Simulation summary

[PBE+D3(BJ)] InGaSe2 (space group P3m1), +0.75% biaxial strain in the (0001) plane: hole conductivity effective mass (directional harmonic mean) = 0.125 m_0, energy difference ΔE with respect to the unstrained lattice = 0.712 meV/atom, direction-averaged in-plane stress σip (positive for tension) = 0.663 GPa
[RPBE] monoclinic SnGeSi4O12 (space group C2), -1.6% (001) biaxial strain (remark: doubtful): hole conductivity effective mass (directional harmonic mean) = 3.917 m_0
[MS2] trigonal Si6Ge5Sn (space group P3m1): hole conductivity effective mass (directional harmonic mean) = 0.206 m_0
[DFT (PBEsol)] monoclinic YNbO4 (yttrium orthoniobate) (space group P21), -2% (001) biaxial strain: hole conductivity effective mass (directional harmonic mean) = 1.673 m_0, energy difference ΔE with respect to the unstrained lattice = 10.24 meV/atom, direction-averaged in-plane stress σip (positive for tension) = -6.830 GPa
[DFT (LDA)] triclinic Ge4SSe3 (space group P-1): hole conductivity effective mass (directional harmonic mean) = 1.203 m_0
[DFT (PBE)] trigonal Zn3S2Se (space group P3m1): hole conductivity effective mass (directional harmonic mean) = 0.332 m_0
[DFT (PBEsol)] orthorhombic SnGeSi2O8 (space group Imm2), -1% (010) biaxial strain: hole conductivity effective mass (directional harmonic mean) = 1.315 m_0, energy difference ΔE with respect to the unstrained lattice = 4.183 meV/atom, direction-averaged in-plane stress σip (positive for tension) = -7.383 GPa
[mBJ] tetragonal Ge2CO2 (space group I-4m2): hole conductivity effective mass (directional harmonic mean) = 0.852 m_0
[DFT (PBEsol)] monoclinic SnSiO4 (space group Pc), -2% (001) biaxial strain (remark: doubtful): hole conductivity effective mass (directional harmonic mean) = 8.117 m_0
[DFT (LDA)] monoclinic TiHfI8 (space group P2): hole conductivity effective mass (directional harmonic mean) = 0.540 m_0
[DFT (PBEsol)] trigonal Pb3SSeTe (space group P3m1) (remark: doubtful): hole conductivity effective mass (directional harmonic mean) = 0.104 m_0
[DFT (r2SCAN)] antiferrodistortive strontium titanium trioxide (remark: doubtful): hole conductivity effective mass (directional harmonic mean) = 1.434 m_0